1. O vacancy near the interface of SiO₂ on the (0001) and (000-1) faces of 4H-SiC, 3.1 Å into the amorphous SiO2 from interface 1, the Si face, (0001), of 4H-SiC against SiO2, total charge 0, reaction: Si-Si + H2 → Si-H + H-Si: r2SCAN (remark: one path at one site in one model; not checked against measurements) initial-state energy, E_IS, with the lone neutral site and H₂ in the gas phase as the energy zero 0.64 eV, saddle-point energy relative to the neutral site and H₂ at infinite separation 2.28 eV, final-state energy relative to the isolated neutral site and gas-phase H₂ -0.21 eV
2. V_O defect in the vicinity of the interface between HfO₂/SiO₂ and Si₀.₇₅Ge₀.₂₅(001) coherently strained to Si, 1.2 Å into the amorphous SiO2 from interface 1, the upper (001) face of Si0.75Ge0.25 against SiO2, total charge 0, reaction: Si-Si + H2 → Si-H + H-Si: r2SCAN+rVV10 (remark: one path at one site in one model; not checked against measurements) initial-state energy, E_IS, with the lone neutral site and H₂ in the gas phase as the energy zero -0.35 eV, saddle-point energy relative to the neutral site and H₂ at infinite separation 1.73 eV, final-state energy relative to the isolated neutral site and gas-phase H₂ -1.42 eV
3. a regular In-O bond near the interface of amorphous SiO2 on amorphous InGaZnO4 (model 2), 0.4 Å into the amorphous SiO2 from interface 1, total charge 0, reaction: among the atoms of In-O + H2, a step that breaks H-H and forms In-H and O-H: r2SCAN (remark: one path at one site in one model; not checked against measurements) initial-state energy, E_IS, with the lone neutral site and H₂ in the gas phase as the energy zero 0.11 eV, final-state energy relative to the isolated neutral site and gas-phase H₂ 1.46 eV
4. regular Si-N bond near the interface of nitrided SiO2 on Si(001), 1.5 Å into the amorphous SiO2 from interface 1, total charge 0, reaction: Si-N + H2 → Si-H + H-N: HISS (remark: one path at one site in one model; may include a change elsewhere in the stack; the reactants have a lower arrangement; not checked against measurements) initial-state energy, E_IS, with the lone neutral site and H₂ in the gas phase as the energy zero 0.39 eV
5. normal As-As bond close to the interface between Al₂O₃ and the As-terminated In₀.₅Ga₀.₅As(001) surface, 1.2 Å into the In0.5Ga0.5As from interface 1, the upper As-terminated (001) face of In0.5Ga0.5As against Al2O3, total charge 0, reaction: among the atoms of As-As + H2, a step that breaks As-As and H-H and forms As-H and As-H: RPBE (remark: one path at one site in one model; not checked against measurements) initial-state energy, E_IS, with the lone neutral site and H₂ in the gas phase as the energy zero 0.51 eV, final-state energy relative to the isolated neutral site and gas-phase H₂ 0.91 eV
6. missing O atom near the interface of a GeO₂ film on Ge(001), 0.6 Å into the amorphous GeO2 from interface 1, total charge 0, reaction: Ge-Ge + H2 → Ge-H + H-Ge: r2SCAN+rVV10 (remark: one path at one site in one model; the bonds that change differ from those named; may include a change elsewhere in the stack; not checked against measurements) initial-state energy, E_IS, with the lone neutral site and H₂ in the gas phase as the energy zero 0.04 eV, saddle-point energy relative to the neutral site and H₂ at infinite separation 1.08 eV, final-state energy relative to the isolated neutral site and gas-phase H₂ -0.66 eV
7. regular In-O bonding site near the all-amorphous interface of Al₂O₃ on InGaZnO₄, 2.0 Å into the amorphous InGaZnO4 from interface 1, total charge 0, reaction: In-O + H2 → In-H + H-O: HISS (remark: one path at one site in one model; the bonds that change differ from those named; an end point may not be fully relaxed; not checked against measurements) initial-state energy, E_IS, with the lone neutral site and H₂ in the gas phase as the energy zero 0.34 eV, saddle-point energy relative to the neutral site and H₂ at infinite separation 1.14 eV, final-state energy relative to the isolated neutral site and gas-phase H₂ -0.46 eV
8. regular Si-O bond near the interface of SiO2 on Si0.75Ge0.25(001) strained to Si, 0.6 Å into the Si0.75Ge0.25 from interface 1, total charge 0, reaction: Si-O + H2 → Si-H + H-O: RPBE (remark: one path at one site in one model; the reactants have a lower arrangement; not checked against measurements) initial-state energy, E_IS, with the lone neutral site and H₂ in the gas phase as the energy zero 0.57 eV